Simulation summary

Compound & Symmetry & Functional & Result \\
\hline
Sc3Hf5As8 & R-3m & r²SCAN & V_zz(Sc) -0.35 ×10²¹ V/m²; EFG asymmetry parameter η at the Sc site 0.51; size of the Sc NMR quadrupolar coupling C_Q 1.85 MHz; highest pure quadrupole resonance frequency of scandium 0.385 MHz \\
RbCuCl2 & R-3m & r2SCAN+rVV10 & n(Rb 4p) per atom summed over filled states 6.0; centre of gravity of the occupied Rb 4p states with respect to the top of the valence band -9.85 eV; n(Cu 3d) per atom summed over filled states 9.7; centre of gravity of the occupied Cu 3d states with respect to the top of the valence band -0.35 eV; n(Cl 3p) per atom summed over filled states 5.7; centre of gravity of the occupied Cl 3p states with respect to the top of the valence band -2.89 eV \\
FeNi15Ge4 & P4/mmm & r²SCAN & V_zz(Fe) 1.24 ×10²¹ V/m²; EFG asymmetry parameter η at the Fe site 0.00 \\
VIr3Ga2 & P4/mmm & r²SCAN & log-log slope of magnetic moment versus volume 3.73; bulk modulus −V(∂P/∂V) 253 GPa \\